Calculated properties

Crystal & Symmetry & Case & Functional & Remark & Result \\
\hline
cubic OsSi & Pm-3m & freestanding (110) thin film (t = 1.46 nm), 7 atomic layers, 300 K, current along [001] & PBEsol + non-self-consistent spin-orbit coupling on rescaled r2SCAN geometries & not checked against measurements & ballistic conductance per width 11.4 G₀/nm; ballistic conductance per cross-sectional area 0.610 ×10¹⁵ S/m²; ratio to the bulk's ballistic conductance per area 1.72; ratio to the bulk's conductivity (at the same constant relaxation time) 1.13 \\
4H-SiC & - & pair made of a substitutional S impurity at the C site and interstitial C, 4H polytype, charge +1, spin 1/2, on the hexagonal site of C, about C1 symmetry, nucleus: Si with 3 C at 1.80 to 1.85 Å and 1 S at 2.19 Å, 2.31 Å from the atom with the most spin & DD-PBE0 on HSE06 geometries & - & net spin on the atom (in its Voronoi cell) 0.044 electrons \\
a shorted capacitor of polar (Pca21) HfO2 (001) between Mo(110) electrodes & - & 8 cation planes thick, bcc Mo strained to fit the film, abrupt single-domain model, polarization counted from cubic fluorite, with 1/2 O removed and 1/2 N added for each outermost cation at its top interface & r2SCAN+rVV10 & not checked against measurements; such voltages were far off in lab checks, mostly with the wrong sign & built-in voltage (top electron barrier minus bottom, at zero displacement field) -0.29 V \\
TiSi2O6 glass & - & one triplet O2 molecule, at one cell's bottleneck, in a ring of 3 Ti, 4 Si and 7 O atoms, centred 2.33 Å from the nearest atom of the undisturbed glass, closest contact O to O 2.46 Å & transition-state theory on r2SCAN+rVV10 & not checked against measurements; a learned potential made the glass; the search can miss sites where the gas takes an electron or reacts; uncertain by an order of magnitude or more; a real film may be far more permeable & log10 of the permeability in mol/(m s Pa) (that cell's, dilute gas, 25 °C) -28.7; log10 of the permeability in mol/(m s Pa) (that cell's, dilute gas, 200 °C) -23.7; log10 of the permeability in mol/(m s Pa) (that cell's, dilute gas, 400 °C) -21.1; log10 of the permeability in mol/(m s Pa) (that cell's, dilute gas, 900 °C) -18.3 \\
Al0.67Sc0.33N:Zn,Hf (4.17 and 4.17 cat%, respectively), layered hexagonal structure with the layers fixed flat & - & stress-free, one quasi-random Al28Sc16Hf2Zn2N48 cell & r2SCAN+rVV10 & not checked against measurements & lattice constant a 3.452 Å; lattice constant c 4.326 Å \\
rutile (TiO2) & - & substitutional Zn impurity at the Ti site, charge -1, spin 1/2, about Cs symmetry, nucleus: Zn with 6 O at 2.05 to 2.11 Å, part of the defect, 2.11 Å from the atom with the most spin & HSE06 hybrid DFT & this charge is never the stable one & quadrupole coupling eQVzz/h of ⁶⁷Zn 5.93 MHz; field-gradient asymmetry η 0.63; net spin on the atom (in its Voronoi cell) -0.001 electrons; net s spin on the atom (in its PAW sphere) -0.002 electrons; net p spin on the atom (in its PAW sphere) -0.003 electrons; net d spin on the atom (in its PAW sphere) 0.004 electrons \\
Ge(100)-(2×1), with one Cl on each dimer atom, after adsorbing 1.6 O per nm² & - & reaction O(g) → O(surface), 1.28 nm² cell & rev-vdW-DF2//r2SCAN+rVV10 & r2SCAN+rVV10 missed its lab check on metals; a rebuilt layer, which a real surface needn't reach & mean reaction energy (from zero up to this coverage) -5.46 eV \\
Y/P co-substituted Pca2₁ Hf0.5Zr0.5O2 (Y on 6.25% of cation sites, P on 6.25% of cation sites) & - & stress-free, one quasi-random Hf14Zr14Y2P2O64 cell & HSE06 hybrid DFT & not checked against measurements & mean optical permittivity 4.36 \\
orthorhombic RhSi & Pnma & sulfur trapped by the silicon vacancy, S next to 6 Rh and 2 Si, including the vacancy's formation, S taken from S2 gas, removed Si referred to the pure element & PBEsol on rescaled r2SCAN geometries & not checked against measurements & solution energy (without zero-point energy) 0.64 eV; solution energy (with zero-point energy from r2SCAN) 0.67 eV \\
amorphous In-Ga oxide (In:Ga = 1:1) & - & O atom (bonded to 1 In and 2 Ga; 1.79 Å from the defect) at an O vacancy holding one H (charge +1; as H on metal; the missing O was bonded to 1 In and 2 Ga; nearest metals Ga at 1.6 Å, In at 2.1 Å, Ga at 2.1 Å, In at 3.5 Å and Ga at 3.7 Å) & HSE06 on r2SCAN geometries & such values missed their lab check; a learned potential made the glass & quadrupole coupling C_Q of ¹⁷O 5.96 MHz \\
Cu_Al substitutional defect at the coincidence-site interface of NiAl(110) and Ta-terminated WC-structured TaN(0001) & - & one solute atom per 1.51 nm², matched at 13:20 surface cells, rotated by 16.1°, TaN strained by 1.5% and -0.6% & r2SCAN meta-GGA & this method missed its lab check; an idealized interface, with no sites tried inside the TaN; the host has moments that may be an artifact; the conductor would break within itself first & Rice-Wang change in the work of separation per solute atom (negative if embrittling) (solute on the TaN fracture surface) 1.85 eV; change in the work of separation per area (solute on the TaN fracture surface) 0.20 J/m² \\
Mn at the Σ11 (332)[1-10] STGB in bcc Mo & - & one solute atom per 0.93 nm² & r2SCAN meta-GGA & not checked against measurements & free-surface segregation energy from a substitutional site in bulk Mo (negative if bound) (solute at its most stable site on either fracture surface) -0.95 eV \\